Relaxed structures from a DFT study of one Re atom on free-standing monolayer 1H-NbS2 with one S vacancy in the upper face

They can include metastable forms and reference structures, such as a clean host or a free molecule. Learned potentials proposed many of the starting structures, and made any amorphous part.

A slab (Nb16ReS31, net moment 2 μB), relaxed in rev-vdW-DF2:
48
Lattice="13.3287 0 0 -6.6643 11.543 0 0 0 17" pbc="T T F"
S 13.253 0.001 6.735
S 1.578 3.057 6.843
S -3.184 11.434 6.791
S 4.923 8.613 6.943
S 6.702 0.018 7.024
S -1.692 8.617 7.041
S -4.997 8.658 7.026
S 9.997 0.057 7.057
S 4.988 2.943 7.052
S 8.323 2.918 7.105
S 11.598 2.886 7.094
S 3.312 5.74 7.072
S -0.09 5.797 7.071
S 6.662 5.797 7.115
S 9.915 5.792 7.128
S 1.62 8.624 7.067
Nb 1.753 0.961 8.051
Nb 6.606 9.666 8.417
Nb 4.981 0.979 8.533
Nb 3.357 9.631 8.546
Nb 11.796 0.874 8.587
Nb 8.316 0.977 8.641
Nb -0.007 3.828 8.585
Nb 3.236 3.765 8.596
Nb 1.625 6.671 8.625
Nb 4.948 6.752 8.623
Nb -3.318 9.645 8.558
Nb -0.061 9.646 8.592
Nb 6.658 3.86 8.678
Nb 9.954 3.883 8.701
Nb -1.726 6.759 8.666
Nb 8.276 6.791 8.689
S 3.358 0.023 10.111
S 10.074 0 10.131
S 1.468 2.504 10.067
S 1.647 8.661 10.119
S 5.026 8.747 10.104
Re -5.65 11.43 10.125
S 6.633 0.016 10.159
S 11.673 2.806 10.152
S 4.935 2.869 10.152
S 8.311 2.876 10.241
S -0.056 5.721 10.193
S 3.297 5.7 10.174
S 6.613 5.814 10.219
S 9.93 5.827 10.25
S -1.722 8.701 10.188
S -5.112 9.026 10.265

A slab (Nb16ReS31, net moment 2 μB), relaxed in rev-vdW-DF2:
48
Lattice="13.3287 0 0 -6.6643 11.543 0 0 0 17" pbc="T T F"
S -6.633 11.527 6.737
S -1.653 3.122 6.785
S 3.226 11.425 6.852
S -3.256 11.539 6.946
S 1.661 2.937 7.032
S -3.371 5.846 7.028
S 0.047 5.817 7.045
S 8.274 8.678 7.045
S 6.7 0.036 7.074
S 4.972 2.919 7.109
S 8.284 2.897 7.058
S 3.353 5.742 7.122
S 6.639 5.798 7.109
S 1.688 8.612 7.054
S -1.619 8.68 7.062
S 5.029 8.654 7.084
Nb 11.613 1.095 8.051
Nb 1.647 0.936 8.412
Nb 9.998 3.868 8.536
Nb -3.354 9.661 8.542
Nb 5.011 0.962 8.62
Nb 8.447 0.966 8.598
Nb -0.038 3.891 8.563
Nb -1.656 6.707 8.592
Nb 8.326 6.772 8.64
Nb 0.09 9.635 8.621
Nb 3.347 9.64 8.586
Nb 6.675 9.806 8.579
Nb 3.316 3.83 8.685
Nb 6.644 3.882 8.676
Nb 1.676 6.719 8.664
Nb 4.979 6.728 8.698
S 3.24 0.024 10.091
S 10.429 0.056 10.055
Re -0.413 0.979 10.119
S 8.374 2.887 10.147
S 11.623 2.941 10.116
S -1.665 8.694 10.12
S -5.04 8.779 10.137
S 6.739 0.045 10.167
S 4.982 2.868 10.221
S -3.333 5.789 10.158
S -0.007 5.754 10.188
S 6.678 5.808 10.234
S 1.731 8.681 10.205
S 5.061 8.755 10.155
S 1.4 2.646 10.263
S 3.316 5.737 10.251

A slab (Nb16ReS31, net moment 2 μB), relaxed in rev-vdW-DF2:
48
Lattice="13.3287 0 0 -6.6643 11.543 0 0 0 17" pbc="T T F"
Re -5.026 10.597 6.699
S 3.574 0.193 6.825
S 8.284 8.35 6.825
S 1.686 2.958 7.024
S -1.63 8.636 7.013
S 4.946 8.604 7.024
S 6.718 0.029 7.105
S 9.925 0.011 7.071
S 8.315 2.894 7.093
S 11.617 2.943 7.07
S 5.022 2.959 7.125
S 6.612 5.714 7.125
S 9.999 5.71 7.105
S -0.005 5.767 7.099
S 3.344 5.764 7.138
S 1.667 8.664 7.099
S 13.182 0.084 7.594
Nb 1.885 1.084 8.548
Nb 6.668 9.368 8.548
Nb -3.283 9.591 8.503
Nb 5.037 0.991 8.642
Nb 0.005 3.835 8.645
Nb 8.324 6.685 8.642
Nb -1.694 6.756 8.638
Nb -0.033 9.632 8.639
Nb 3.346 9.621 8.646
Nb 8.338 1.025 8.692
Nb 11.415 1.105 8.666
Nb 3.302 3.832 8.69
Nb 6.697 3.828 8.708
Nb 9.946 3.809 8.692
Nb 1.649 6.743 8.661
Nb 4.997 6.768 8.69
S -4.977 8.664 10.121
S -3.328 11.521 10.121
S 6.655 0 10.215
S 1.594 2.825 10.23
S 4.986 2.884 10.239
S -3.337 5.779 10.214
S -0.024 5.771 10.201
S 3.329 5.773 10.232
S 6.66 5.783 10.239
S -1.724 8.691 10.186
S 1.654 8.678 10.201
S 5.015 8.75 10.231
S -1.647 2.911 10.261
S 8.325 2.889 10.301
S 3.32 11.514 10.262

A slab (Nb16ReS31, net moment 2 μB), relaxed in rev-vdW-DF2:
48
Lattice="13.3287 0 0 -6.6643 11.543 0 0 0 17" pbc="T T F"
Re -0.009 1.899 6.697
S 1.944 3.012 6.823
S 11.372 3.015 6.824
S -0.001 5.823 7.019
S -3.258 11.533 7.026
S 3.258 11.537 7.032
S 6.664 0.022 7.143
S 5.07 2.88 7.131
S 8.251 2.879 7.132
S 3.381 5.814 7.108
S 6.661 5.759 7.102
S 9.943 5.816 7.105
S 4.978 8.595 7.07
S 8.348 8.594 7.07
S -1.67 8.663 7.098
S 1.67 8.664 7.098
S 6.658 11.374 7.563
Nb 1.875 1.091 8.54
Nb -0.004 3.912 8.504
Nb 11.452 1.101 8.552
Nb 3.37 3.866 8.644
Nb 9.954 3.873 8.641
Nb -1.664 6.706 8.64
Nb 1.664 6.707 8.641
Nb -3.343 9.626 8.645
Nb 3.344 9.631 8.646
Nb 4.967 0.954 8.695
Nb 8.357 0.954 8.699
Nb 6.659 3.897 8.718
Nb 5.044 6.721 8.698
Nb 8.278 6.721 8.696
Nb 6.664 9.355 8.669
Nb 0.002 9.605 8.665
S -1.655 2.909 10.129
S 1.644 2.9 10.122
S 6.661 -0.001 10.236
S 4.983 2.884 10.244
S 8.34 2.884 10.243
S -0.002 5.713 10.184
S -3.33 5.771 10.217
S 3.325 5.769 10.218
S -1.678 8.645 10.205
S 1.677 8.645 10.207
S -3.43 11.515 10.226
S 3.429 11.513 10.23
S 6.663 5.773 10.303
S -4.971 8.668 10.264
S 4.972 8.67 10.265

A slab (Nb16ReS31, net moment 2 μB), relaxed in rev-vdW-DF2:
48
Lattice="13.3287 0 0 -6.6643 11.543 0 0 0 17" pbc="T T F"
S -6.425 11.463 6.651
S -1.708 3.137 6.778
S 3.423 0.027 7.025
S 1.774 2.899 6.965
S 0.035 5.833 7.035
S -4.965 8.626 7.018
S 3.162 11.517 7.023
S 6.625 0.013 7.078
S 5.01 2.914 7.13
S 8.286 2.92 7.114
S 3.418 5.791 7.106
S 9.949 5.759 7.054
S -1.648 8.637 7.062
S 1.667 8.647 7.099
S 4.99 8.694 7.122
S 6.629 5.815 7.179
Nb 11.827 0.949 7.824
Nb 0.064 3.786 8.434
Nb 1.689 0.913 8.468
Nb 6.678 9.742 8.526
Nb 10.01 3.823 8.6
Nb -1.7 6.691 8.601
Nb 1.715 6.711 8.64
Nb -3.348 9.621 8.575
Nb -0.022 9.64 8.647
Nb 5.022 0.972 8.679
Nb 8.231 0.973 8.664
Nb 3.33 3.895 8.676
Nb 6.626 3.854 8.734
Nb 4.964 6.783 8.74
Nb 8.349 6.756 8.668
Nb 3.299 9.591 8.692
S 11.795 2.468 9.898
S 3.222 0.007 10.134
Re 12 0.001 10.069
S 1.598 2.774 10.088
S -0.024 5.657 10.102
S 8.27 8.751 10.143
S 8.382 2.884 10.219
S 10.002 5.693 10.203
S -1.708 8.621 10.163
S 1.611 8.614 10.211
S 4.961 2.89 10.265
S 3.326 5.781 10.273
S 6.666 5.837 10.256
S 5.083 9.041 10.349
S 3.071 11.432 10.318
S -0.055 11.518 10.263

A slab (Nb16ReS31, net moment 2 μB), relaxed in rev-vdW-DF2:
48
Lattice="13.3287 0 0 -6.6643 11.543 0 0 0 17" pbc="T T F"
S 2.936 11.341 6.652
S -1.558 3.161 6.782
S -4.801 8.602 6.928
S 4.949 8.596 6.924
S 8.228 2.943 6.976
S -3.286 5.749 7.035
S 6.499 0.003 7.059
S 0.076 5.782 7.099
S 6.608 5.759 7.093
S -1.626 8.633 7.077
S 1.628 8.592 7.063
S 3.265 0.026 7.22
S 1.708 2.822 7.224
S 4.922 2.886 7.186
S 3.371 5.751 7.169
S 0.007 0.074 7.44
Nb 11.088 1.141 7.785
Nb 6.721 9.361 8.323
Nb 8.19 1.015 8.508
Nb 9.96 3.774 8.516
Nb 3.32 9.632 8.519
Nb 0.042 3.878 8.643
Nb -1.626 6.706 8.638
Nb 8.353 6.675 8.567
Nb 0.017 9.619 8.646
Nb 6.676 3.858 8.679
Nb 1.717 6.758 8.701
Nb 5.032 6.796 8.678
Nb -3.255 9.57 8.653
Nb 4.994 0.967 8.751
Nb 3.348 3.898 8.794
Nb 1.701 0.968 8.947
Re 5.668 11.473 9.599
S 11.808 2.478 9.931
S 9.965 0.058 9.971
S 10.041 5.673 10.131
S 8.332 8.623 10.088
S 8.363 2.869 10.152
S 0.023 5.739 10.235
S 6.686 5.819 10.202
S -1.621 8.618 10.226
S 1.74 8.721 10.187
S 5.167 9.176 10.236
S 0.045 11.54 10.215
S 1.631 2.919 10.348
S 5.014 2.901 10.296
S 3.4 5.872 10.29
S -3.328 11.446 10.342

A slab (Nb16ReS31, net moment 2 μB), relaxed in rev-vdW-DF2:
48
Lattice="13.3287 0 0 -6.6643 11.543 0 0 0 17" pbc="T T F"
S -0.913 3.253 6.115
S 1.898 2.78 7.145
S 0.001 5.915 7.191
S 10.103 0.128 7.298
S 3.379 5.715 7.309
S 4.971 8.494 7.257
S 8.373 8.48 7.301
S -1.623 8.636 7.308
S 1.716 8.675 7.291
S -3.247 11.499 7.288
S 6.76 0.045 7.405
S 5.071 2.831 7.412
S 6.684 5.645 7.416
Nb 10.752 2.584 7.506
S 6.674 11.41 7.542
S 8.353 2.869 7.642
S 10.051 5.458 7.602
Nb 0.078 3.825 8.447
Nb 1.714 0.98 8.741
Nb 1.721 6.725 8.808
Nb 6.599 9.38 8.768
Nb -3.352 9.591 8.837
Nb 3.333 3.808 8.886
Nb 5.016 6.632 8.92
Nb -1.663 6.757 8.879
Nb 0.056 9.618 8.881
Nb 3.382 9.626 8.851
Re 11.691 0.669 8.982
Nb 5.035 0.911 8.96
Nb 8.274 6.647 8.989
Nb 8.393 0.845 9.075
Nb 6.579 3.81 9.088
Nb 9.545 3.985 9.66
S 11.683 2.841 9.858
S 1.529 2.861 10.273
S 0 5.624 10.258
S 3.28 5.727 10.44
S 1.717 8.603 10.41
S 4.989 8.607 10.429
S -1.647 8.671 10.426
S 8.27 8.699 10.426
S -3.471 11.51 10.405
S 4.877 2.81 10.546
S -0.002 11.441 10.537
S 6.617 5.764 10.589
S 3.491 11.422 10.56
S -3.281 6.016 10.725
S 8.095 2.649 10.885

A slab (Nb16ReS31, net moment 2 μB), relaxed in rev-vdW-DF2:
48
Lattice="13.3287 0 0 -6.6643 11.543 0 0 0 17" pbc="T T F"
S -0.895 3.127 6.181
S 1.917 2.762 7.141
S -0.039 5.925 7.231
S 3.375 5.747 7.331
S -3.244 11.441 7.329
S 5.122 2.851 7.361
S 6.686 5.735 7.449
S -1.703 8.644 7.411
S 4.975 8.613 7.417
S 1.694 8.666 7.389
S 0.089 11.524 7.442
S 3.443 11.513 7.444
Nb 10.804 2.335 7.541
S 8.441 2.871 7.537
S 8.226 8.674 7.493
S 9.976 5.647 7.609
Nb 0.122 3.82 8.425
Nb 1.974 1.03 8.872
Nb 5.029 0.952 8.942
Nb 3.385 3.798 8.855
Nb 1.692 6.694 8.869
Nb 6.634 3.812 9.025
Nb 4.994 6.682 8.967
Nb -1.68 6.753 8.971
Nb 3.324 9.542 9.035
Nb -3.375 9.586 9
Nb 0.006 9.57 8.967
Nb 8.331 0.885 9.082
Nb 8.248 6.692 9.075
Nb 6.499 9.489 9.093
Re 11.498 0.471 9.309
Nb 9.632 3.958 9.519
S -1.612 2.801 9.809
S 0.199 0.043 10.189
S 1.609 2.934 10.312
S -0.01 5.566 10.295
S 3.379 0.001 10.543
S 4.951 2.86 10.516
S 3.28 5.68 10.456
S 1.629 8.528 10.521
S -1.664 8.638 10.546
S 6.598 5.732 10.598
S 4.934 8.52 10.644
S 8.275 8.653 10.601
S -0.041 11.476 10.553
S -3.309 5.949 10.744
S 3.183 11.393 10.727
S 8.116 2.751 10.819

A slab (Nb16ReS31, net moment 2 μB), relaxed in rev-vdW-DF2:
48
Lattice="13.3287 0 0 -6.6643 11.543 0 0 0 17" pbc="T T F"
S -0.463 1.409 6.508
S 9.861 0.018 6.737
S 1.934 3.025 6.687
S -0.032 5.825 6.827
S 6.636 0.035 6.906
S 5.077 2.911 6.942
S 3.425 5.887 6.917
S -1.692 8.59 6.95
S 1.693 8.679 6.883
S -3.382 11.454 6.854
S 5.18 9.082 7.007
S 6.712 5.787 7.137
S 8.321 8.527 7.169
S 8.485 2.95 7.305
S 10.05 5.501 7.342
Nb 10.763 2.172 7.65
Re 5.369 11.344 7.982
Nb 1.465 0.909 8.136
Nb 0.096 3.847 8.129
Nb 3.349 3.896 8.414
Nb 1.708 6.764 8.434
Nb 4.934 0.963 8.46
Nb -3.304 9.561 8.55
Nb 0.01 9.616 8.458
Nb 3.209 9.619 8.504
Nb 8.147 0.85 8.593
Nb -1.624 6.757 8.595
Nb 4.994 6.78 8.594
Nb 6.588 3.826 8.669
Nb 8.322 6.637 8.786
Nb 6.765 9.341 8.932
Nb 9.525 4.039 9.445
S 10.416 0.402 9.594
S -1.644 3.057 9.674
S 1.573 2.793 9.788
S 3.186 0.035 9.906
S 0.084 5.635 9.93
S -6.634 11.537 9.927
S 4.824 2.831 10.081
S 3.275 5.754 10.05
S -1.596 8.68 10.1
S 1.629 8.659 10.063
S -0.13 11.463 10.097
S 6.56 5.742 10.242
S 4.852 8.609 10.222
S -4.8 8.621 10.362
S 7.966 2.655 10.492
S -3.173 6.027 10.492

A slab (Nb16ReS31, net moment 2 μB), relaxed in rev-vdW-DF2:
48
Lattice="13.3287 0 0 -6.6643 11.543 0 0 0 17" pbc="T T F"
S 1.631 2.919 6.651
S 5.014 2.901 6.704
S 3.399 5.872 6.711
S -3.328 11.446 6.658
S 8.362 2.869 6.849
S 0.023 5.739 6.765
S 6.686 5.819 6.798
S -1.621 8.618 6.774
S 1.739 8.721 6.813
S 5.166 9.176 6.765
S 0.044 11.539 6.786
S 10.041 5.673 6.869
S 8.331 8.624 6.912
S 9.964 0.058 7.029
S 11.808 2.477 7.069
Re 5.667 11.473 7.4
Nb 1.701 0.969 8.053
Nb 4.994 0.968 8.249
Nb 3.348 3.898 8.206
Nb 6.675 3.858 8.321
Nb 1.717 6.758 8.3
Nb 5.032 6.796 8.322
Nb -3.256 9.57 8.347
Nb 0.042 3.877 8.357
Nb -1.626 6.706 8.362
Nb 8.352 6.676 8.433
Nb 0.017 9.618 8.355
Nb 8.19 1.015 8.493
Nb 9.96 3.773 8.483
Nb 3.32 9.632 8.481
Nb 6.72 9.361 8.677
Nb 11.088 1.141 9.215
S 0.007 0.074 9.559
S 3.265 0.026 9.78
S 1.708 2.822 9.777
S 4.922 2.886 9.815
S 3.371 5.751 9.831
S 6.498 0.003 9.941
S 0.076 5.781 9.901
S 6.608 5.76 9.907
S -1.627 8.633 9.923
S 1.628 8.592 9.938
S 8.228 2.943 10.024
S -3.287 5.749 9.964
S -4.801 8.602 10.072
S 4.949 8.596 10.076
S -1.557 3.161 10.218
S 2.935 11.342 10.349

A slab (Nb16ReS31, net moment 2 μB), relaxed in rev-vdW-DF2:
48
Lattice="13.3287 0 0 -6.6643 11.543 0 0 0 17" pbc="T T F"
S 8.117 2.752 6.179
S -3.31 5.946 6.256
S 3.181 11.394 6.273
S 6.596 5.732 6.401
S 4.932 8.52 6.353
S 8.275 8.652 6.399
S -0.043 11.477 6.447
S 3.381 0.001 6.458
S 4.952 2.861 6.484
S 3.279 5.681 6.545
S 1.627 8.529 6.477
S -1.667 8.638 6.455
S 1.61 2.936 6.693
S -0.01 5.564 6.707
S 0.203 0.046 6.824
S -1.61 2.801 7.194
Nb 9.634 3.956 7.483
Re 11.496 0.47 7.691
Nb 8.329 0.887 7.917
Nb 8.248 6.691 7.924
Nb 6.497 9.487 7.904
Nb 6.636 3.815 7.974
Nb 4.995 6.683 8.032
Nb -1.679 6.751 8.029
Nb 3.321 9.541 7.964
Nb -3.377 9.586 8.001
Nb 0.004 9.57 8.033
Nb 1.981 1.032 8.132
Nb 5.029 0.955 8.06
Nb 3.388 3.799 8.147
Nb 1.692 6.696 8.131
Nb 0.122 3.821 8.579
S 9.976 5.647 9.392
Nb 10.804 2.333 9.46
S 8.441 2.87 9.465
S 8.225 8.673 9.506
S 5.123 2.853 9.641
S 6.685 5.737 9.551
S -1.704 8.643 9.589
S 4.974 8.615 9.582
S 1.693 8.667 9.611
S 0.089 11.524 9.557
S 3.441 11.512 9.555
S 3.375 5.75 9.669
S -3.242 11.439 9.675
S -0.039 5.926 9.77
S 1.92 2.765 9.862
S -0.892 3.119 10.82

A slab (Nb16ReS31, net moment 2 μB), relaxed in rev-vdW-DF2:
48
Lattice="13.3287 0 0 -6.6643 11.543 0 0 0 17" pbc="T T F"
S -5.898 11.307 6.406
S 4.932 9.041 6.841
S 1.694 2.901 6.933
S 3.555 0.027 7.005
S 0.015 5.712 7.048
S 3.392 5.822 7.024
S 8.402 8.511 6.982
S 5.009 2.922 7.117
S 10.006 5.626 7.135
S 6.659 5.783 7.096
S -1.608 8.622 7.08
S 1.651 8.687 7.107
S 6.685 0.055 7.203
S 11.704 2.482 7.229
S 8.313 2.874 7.228
S 9.712 0.019 7.251
Re 5.358 11.479 7.251
Nb 1.675 0.907 8.333
Nb 6.769 9.57 8.447
Nb 0.004 3.792 8.588
Nb 3.305 3.888 8.588
Nb -1.677 6.679 8.624
Nb 1.696 6.724 8.59
Nb 5.014 6.883 8.569
Nb -3.324 9.619 8.561
Nb 5.01 1.018 8.718
Nb 6.649 3.874 8.714
Nb 8.34 6.708 8.654
Nb 0.002 9.637 8.699
Nb 3.311 9.603 8.705
Nb 9.968 3.758 8.799
Nb 8.211 1.057 8.91
Nb 11.199 1.079 9.317
S 3.177 0.022 10.083
S 1.608 2.74 10.059
S 0.044 5.747 10.146
S 3.386 5.818 10.135
S -5 8.766 10.147
S 4.903 2.969 10.232
S -3.341 5.784 10.241
S 6.596 5.882 10.184
S -1.713 8.624 10.171
S 1.647 8.594 10.224
S 5.12 8.778 10.16
S -0.148 11.51 10.349
S 8.252 2.996 10.398
S -1.532 3.053 10.463
S 3.062 11.372 10.594

A slab (Nb16ReS31, net moment 2 μB), relaxed in rev-vdW-DF2:
48
Lattice="13.3287 0 0 -6.6643 11.543 0 0 0 17" pbc="T T F"
S 1.179 3.105 6.212
S 6.115 11.295 6.584
S 11.465 2.832 6.968
S -3.103 11.469 6.99
S 0.046 5.938 7.119
S -4.965 8.737 7.076
S 9.933 5.761 7.189
S -1.618 8.637 7.196
S 3.186 11.483 7.186
S 6.636 0.046 7.316
S 8.237 2.848 7.307
S 4.968 8.45 7.302
S 1.691 8.624 7.287
S 6.63 5.697 7.393
S 4.792 2.869 7.615
S 3.358 5.605 7.625
Nb 2.458 2.069 7.737
Re -5.361 11.224 7.76
Nb -0.093 3.868 8.33
Nb 11.676 0.896 8.493
Nb 10.005 3.83 8.74
Nb -1.717 6.702 8.726
Nb -3.296 9.528 8.727
Nb 8.351 6.732 8.827
Nb 6.64 9.339 8.82
Nb -0.01 9.606 8.824
Nb 3.353 9.597 8.838
Nb 8.351 0.944 8.878
Nb 1.676 6.779 8.907
Nb 5.073 0.794 8.992
Nb 6.706 3.798 8.992
Nb 5.076 6.674 9.035
Nb 3.733 4.056 9.626
S 2.697 0.176 9.781
S 1.637 3.003 9.793
S -1.5 2.765 10.054
S -0.051 5.624 10.203
S 10.202 0.032 10.282
S -3.295 5.714 10.334
S -1.678 8.615 10.343
S 8.473 2.858 10.429
S -4.952 8.65 10.398
S 1.659 8.696 10.424
S 6.803 5.757 10.511
S 5.015 8.744 10.507
S 0.048 11.451 10.491
S 5.232 2.684 10.788
S 3.289 6.054 10.764

A slab (Nb16ReS31, net moment 2 μB), relaxed in rev-vdW-DF2:
48
Lattice="13.3287 0 0 -6.6643 11.543 0 0 0 17" pbc="T T F"
S 12.699 0.365 6.216
S -1.673 3.046 7.261
S 3.19 11.468 7.262
S 6.592 0.016 7.48
S 4.985 2.879 7.544
S 8.316 2.893 7.472
S 0 5.824 7.459
S 6.663 5.786 7.544
S 9.946 5.826 7.48
S 1.621 8.632 7.459
S -1.712 8.683 7.526
S -4.989 8.765 7.455
Re -5.773 11.029 7.497
S -3.421 11.48 7.454
S 1.728 2.862 7.576
S 3.359 5.755 7.573
S 5.05 8.614 7.576
Nb 11.699 0.941 8.449
Nb 8.331 0.923 8.98
Nb 0.012 3.909 8.98
Nb 10.029 3.867 8.98
Nb 3.285 9.577 8.981
Nb 4.974 0.972 9.105
Nb 6.656 3.852 9.081
Nb -1.684 6.737 9.056
Nb 1.672 6.731 9.076
Nb 8.309 6.75 9.106
Nb -3.329 9.618 9.142
Nb -0.013 9.633 9.056
Nb 3.402 3.845 9.172
Nb 5.035 6.674 9.172
Nb 1.9 1.055 9.283
Nb 6.7 9.371 9.283
S 10.258 0.033 10.323
S 11.764 2.644 10.323
S 8.418 2.834 10.548
S 6.719 0.024 10.606
S 10.003 5.711 10.606
S -0.022 5.759 10.609
S -1.645 8.645 10.65
S 1.665 8.682 10.609
S 5.053 2.861 10.694
S 1.584 2.973 10.706
S 6.713 5.736 10.694
S 3.31 5.783 10.702
S 4.881 8.683 10.706
S -4.936 8.61 10.783
S -3.259 11.513 10.784

A slab (Nb16ReS31, net moment 2 μB), relaxed in rev-vdW-DF2:
48
Lattice="13.3287 0 0 -6.6643 11.543 0 0 0 17" pbc="T T F"
S 1.675 3.33 6.653
S -3.164 11.305 6.779
S -1.705 2.953 6.924
S 3.173 11.399 6.931
S 5.084 2.945 6.974
S -0.053 11.512 7.032
S 8.333 2.937 7.093
S -0.051 5.834 7.069
S 3.403 5.912 7.059
S -1.699 8.583 7.098
S 1.611 8.631 7.074
S 9.945 5.74 7.171
S 6.691 5.836 7.186
S 8.239 8.65 7.213
S 5.038 8.701 7.216
S -6.618 11.504 7.434
Nb 2.098 1.367 7.783
Nb 11.396 1.038 8.328
Nb 4.939 1.027 8.514
Nb 0.001 3.849 8.522
Nb 3.434 3.938 8.509
Nb 8.253 0.969 8.568
Nb 1.65 6.724 8.648
Nb -3.339 9.557 8.636
Nb -0.047 9.601 8.64
Nb 6.645 3.833 8.678
Nb 10.025 3.776 8.677
Nb -1.688 6.679 8.704
Nb 4.986 6.73 8.749
Nb 3.241 9.575 8.651
Nb 8.357 6.702 8.792
Nb 6.645 9.586 8.936
Re 0.429 0.893 9.599
S 2.898 0.075 9.926
S 1.72 2.882 9.972
S 6.544 0.01 10.134
S 9.954 0.01 10.087
S -1.31 2.473 10.24
S 8.344 2.842 10.2
S 4.954 2.863 10.152
S 0.005 5.675 10.187
S 3.296 5.734 10.218
S 1.596 8.636 10.231
S -1.714 8.656 10.234
S 10.035 5.656 10.287
S 6.659 5.75 10.292
S -4.966 8.676 10.347
S 4.903 8.703 10.335

A slab (Nb16ReS31, net moment 2 μB), relaxed in rev-vdW-DF2:
48
Lattice="13.3287 0 0 -6.6643 11.543 0 0 0 17" pbc="T T F"
S 6.642 11.517 6.738
S 1.659 3.109 6.788
S -3.22 11.401 6.858
S 3.262 11.522 6.946
S -1.653 2.927 7.028
S -0.033 5.805 7.05
S 3.385 5.83 7.032
S 6.635 0.024 7.075
S 5.052 2.881 7.064
S 8.36 2.904 7.113
S 9.983 5.724 7.127
S 6.692 5.789 7.12
S -1.68 8.592 7.063
S 8.312 8.638 7.102
S 1.627 8.666 7.07
S 5.068 8.669 7.056
Nb 1.727 1.081 8.053
Nb 11.683 0.927 8.405
Nb 3.34 3.86 8.542
Nb 3.366 9.644 8.549
Nb 4.898 0.945 8.604
Nb 8.331 0.946 8.62
Nb 0.046 3.872 8.563
Nb 1.675 6.694 8.599
Nb -3.326 9.625 8.601
Nb -0.081 9.625 8.625
Nb 6.67 9.805 8.594
Nb 10.023 3.812 8.689
Nb 6.692 3.865 8.683
Nb -1.662 6.695 8.67
Nb 8.361 6.706 8.708
Nb 5.005 6.765 8.652
S 2.901 0.042 10.059
S 10.099 0.01 10.093
Re 0.41 0.956 10.114
S 1.707 2.919 10.117
S 1.673 8.679 10.125
S 5.051 8.772 10.147
S 6.6 0.029 10.172
S 8.355 2.848 10.224
S 4.963 2.87 10.152
S 0.021 5.736 10.191
S 3.343 5.77 10.17
S 6.653 5.797 10.243
S -1.718 8.658 10.213
S 8.28 8.735 10.164
S -1.394 2.632 10.262
S 10.024 5.714 10.259

A slab (Nb16ReS31, net moment 2 μB), relaxed in rev-vdW-DF2:
48
Lattice="13.3287 0 0 -6.6643 11.543 0 0 0 17" pbc="T T F"
S -6.392 11.389 6.391
S 3.089 11.485 6.631
S 4.976 8.425 6.693
S 3.378 0.014 6.768
S 8.361 8.513 6.756
S 1.612 8.58 6.824
S 6.668 0.065 6.915
S 1.568 2.947 6.936
S 3.305 5.632 6.946
S 6.63 5.639 6.932
S -1.651 8.614 6.852
S 4.944 2.897 7.029
S -0.039 5.727 6.981
S 10.007 5.661 7.017
S 8.399 2.887 7.061
S 11.693 2.701 7.552
Re 11.815 0.262 7.658
Nb 1.59 0.921 8.24
Nb 6.588 9.54 8.159
Nb 3.418 9.563 8.212
Nb -3.374 9.64 8.31
Nb 8.263 6.694 8.447
Nb 0.015 9.637 8.404
Nb 4.957 0.917 8.494
Nb 8.381 0.933 8.511
Nb 1.694 6.724 8.463
Nb 4.949 6.666 8.454
Nb -1.688 6.783 8.498
Nb 3.209 3.778 8.587
Nb 6.662 3.816 8.594
Nb 0.051 3.997 8.718
Nb 9.93 3.901 8.782
Nb 12.378 1.485 9.733
S 3.662 11.541 9.787
S 5.047 8.688 9.865
S 1.754 8.751 9.911
S 8.223 8.777 9.854
S -3.504 11.513 9.898
S -1.717 8.758 9.96
S 0.015 11.539 10.017
S 4.922 2.83 10.095
S 3.311 5.755 10.073
S 6.615 5.78 10.065
S -3.41 5.981 10.118
S 0.034 5.97 10.123
S 1.394 2.508 10.182
S 8.3 2.799 10.206
S -1.765 3.513 10.61

A slab (Nb16ReS31, net moment 2 μB), relaxed in rev-vdW-DF2:
48
Lattice="13.3287 0 0 -6.6643 11.543 0 0 0 17" pbc="T T F"
S 0.896 3.239 6.117
S 11.42 2.765 7.155
S -0.018 5.899 7.195
S 3.206 0.113 7.301
S 9.943 5.705 7.309
S 4.947 8.47 7.304
S 8.342 8.481 7.262
S 1.61 8.619 7.312
S -1.731 8.654 7.294
S 3.238 11.489 7.289
S 6.551 0.028 7.405
S 8.243 2.815 7.419
S 6.632 5.634 7.42
Nb 2.554 2.562 7.509
S 6.648 11.403 7.504
S 4.956 2.852 7.638
S 3.257 5.45 7.603
Nb -0.091 3.813 8.457
Nb 11.622 0.96 8.74
Nb -1.728 6.705 8.816
Nb 6.717 9.386 8.763
Nb 3.337 9.579 8.837
Nb 9.97 3.801 8.89
Nb 8.306 6.616 8.923
Nb 1.643 6.742 8.887
Nb -3.395 9.612 8.854
Nb -0.072 9.6 8.883
Re 1.614 0.643 8.988
Nb 8.277 0.888 8.958
Nb 5.037 6.627 8.989
Nb 4.92 0.828 9.078
Nb 6.727 3.804 9.092
Nb 3.759 3.968 9.654
S 1.628 2.816 9.863
S -1.548 2.844 10.271
S -0.014 5.606 10.271
S -3.291 5.715 10.45
S -1.731 8.588 10.414
S 8.323 8.592 10.425
S 1.635 8.657 10.427
S 5.049 8.692 10.42
S 3.46 11.5 10.402
S 8.436 2.792 10.543
S -0.014 11.426 10.539
S 6.698 5.754 10.591
S -3.508 11.406 10.565
S 3.273 6 10.727
S 5.21 2.635 10.883
